We ran r²SCAN on orthorhombic MgBeO2 [Pna21] and found that its volume is 9.0 Å³/atom.